DFT results

## hexagonal Ga3Co2RuSc3 (P-62m)
DFT (PBEsol) results
D(E) averaged from about 0.2 eV below to about 0.2 eV above E_F: 0.897 states/eV per atom
spin polarization P close to the Fermi level: -7.82 %

## monoclinic NiIr2CoY2 (C2/m)
DFT (PBEsol) results
D(E) averaged from about 0.2 eV below to about 0.2 eV above E_F: 0.919 states/eV per atom

## Ti2Cu2WRu3 (P4mm), on the lattice of Ta2Ti2WRu3
hybrid DFT (HSE06) results
D(E) averaged from about 0.2 eV below to about 0.2 eV above E_F: 0.478 states/eV per atom

## orthorhombic Sn2Y (Cmcm)
rVV10 results
D(E) averaged from about 0.2 eV below to about 0.2 eV above E_F: 0.454 states/eV per atom

## Ni3Cu2Ga (Cmmm), +1% uniaxial strain along [001]
DFT (LDA) results
D(E) averaged from about 0.2 eV below to about 0.2 eV above E_F: 0.580 states/eV per atom

## tetragonal Sn2Cd2STe3 (P4mm), on the lattice of Pb2Sn2STe3
DFT (PBEsol) results
D(E) averaged from about 0.2 eV below to about 0.2 eV above E_F: 0.274 states/eV per atom

## orthorhombic MoNbB2 (Amm2), on the lattice of CrMoB2
DFT (LDA) results
D(E) averaged from about 0.2 eV below to about 0.2 eV above E_F: 0.339 states/eV per atom
mean Fermi speed: 6.224 10⁵ m/s

## monoclinic Ni3Co4Ru (C2/m)
DFT (PBEsol) results
D(E) averaged from about 0.2 eV below to about 0.2 eV above E_F: 1.334 states/eV per atom
spin polarization P close to the Fermi level: -38.82 %
largest local magnetic moment (spin contribution): 1.677 μB

## cubic InFe4Ti (F-43m), +2.4% biaxial strain in the (111) plane
DFT (r2SCAN) results
remark: doubtful
D(E) averaged from about 0.2 eV below to about 0.2 eV above E_F: 0.923 states/eV per atom
spin polarization P close to the Fermi level: -40.20 %
largest local magnetic moment (spin contribution): 2.611 μB
orbital moment of the most magnetic element: 0.044 μB
energy difference ΔE with respect to the unstrained lattice: 13.32 meV/atom
average in-plane normal stress (+ tensile, − compressive): 5.656 GPa

## tetragonal Cd4SnS2Te3 (I4mm), on the lattice of SnGe4S2Te3
vdW-DF results
D(E) averaged from about 0.2 eV below to about 0.2 eV above E_F: 0.200 states/eV per atom

## hexagonal Ga2GeN (P6_3/mmc), at 12 GPa
DFT (PBEsol) results
D(E) averaged from about 0.2 eV below to about 0.2 eV above E_F: 0.310 states/eV per atom

## LaNiRhSn2 (P4/nmm), -3% biaxial strain in the (001) plane
DFT (r2SCAN) results
remark: doubtful
D(E) averaged from about 0.2 eV below to about 0.2 eV above E_F: 0.462 states/eV per atom

## MgHf2Pt4Zn (R-3m), +2.4% uniaxial strain along [0001], other dimensions held
rev-vdW-DF2 results
D(E) averaged from about 0.2 eV below to about 0.2 eV above E_F: 0.509 states/eV per atom

## monoclinic Ni2PtCo3 (P2/m)
hybrid DFT (HSE06) results
remark: doubtful: the cell isn't fully relaxed
D(E) averaged from about 0.2 eV below to about 0.2 eV above E_F: 0.302 states/eV per atom
spin polarization P close to the Fermi level: -28.90 %
largest local magnetic moment (spin contribution): 2.324 μB

## NbS (P-6m2), +1.5% uniaxial strain along [1-100], other dimensions held
DFT (PBEsol) results
D(E) averaged from about 0.2 eV below to about 0.2 eV above E_F: 0.609 states/eV per atom
mean Fermi speed: 5.732 10⁵ m/s
energy difference ΔE with respect to the unstrained lattice: 3.259 meV/atom
uniaxial tensile stress (negative in compression): 4.393 GPa

## monoclinic Sn4P5 (C2/m)
DFT (r2SCAN) results
D(E) averaged from about 0.2 eV below to about 0.2 eV above E_F: 0.378 states/eV per atom

## rhombohedral Ga4BAs4Sb (R3m), on the lattice of Ga4BP4Sb
vdW-DF2 results
D(E) averaged from about 0.2 eV below to about 0.2 eV above E_F: 0.063 states/eV per atom

## rhombohedral AlTiO3 (R-3)
DFT (PBEsol) results
D(E) averaged from about 0.2 eV below to about 0.2 eV above E_F: 0.390 states/eV per atom
spin polarization P close to the Fermi level: 97.61 %
largest local magnetic moment (spin contribution): 0.731 μB

## Hf3In (P63/mmc)
LAK results
D(E) averaged from about 0.2 eV below to about 0.2 eV above E_F: 0.619 states/eV per atom

## AlB2-type tungsten diboride (P6/mmm)
DFT (r2SCAN) results
D(E) averaged from about 0.2 eV below to about 0.2 eV above E_F: 0.440 states/eV per atom
mean Fermi speed: 7.720 10⁵ m/s
Voigt–Reuss–Hill shear modulus: 163.2 GPa
Young's modulus E in the Hill approximation: 421.3 GPa
elastic constant C11: 646.7 GPa
elastic constant C12: 150.2 GPa

## monoclinic IrNb5 (C2/m)
DFT (PBEsol) results
D(E) averaged from about 0.2 eV below to about 0.2 eV above E_F: 0.587 states/eV per atom
Voigt–Reuss–Hill shear modulus: 79.77 GPa
Young's modulus E in the Hill approximation: 213.2 GPa
Voigt-Reuss-Hill Poisson ratio ν_VRH: 0.336
longitudinal sound speed in the polycrystalline material: 5.477 km/s
transverse elastic wave velocity in the polycrystal: 2.720 km/s

## layered perovskite VSr2O4, -1.5% biaxial strain in the (001) plane
PBEsol+SOC results
D(E) averaged from about 0.2 eV below to about 0.2 eV above E_F: 0.262 states/eV per atom
largest local magnetic moment (spin contribution): 0.776 μB
highest atom-resolved orbital moment m_L in absolute value: 0.017 μB

## monoclinic AuPd3Ti4 (Pm)
r²SCAN+D3(BJ)-ATM results
D(E) averaged from about 0.2 eV below to about 0.2 eV above E_F: 0.834 states/eV per atom
spin polarization P close to the Fermi level: 33.41 %
largest local magnetic moment (spin contribution): 0.888 μB

## tetragonal InRu4Zr5 (P4/mmm), +1.2% uniaxial strain along [100]
hybrid DFT (HSE06) results
remark: doubtful
D(E) averaged from about 0.2 eV below to about 0.2 eV above E_F: 0.206 states/eV per atom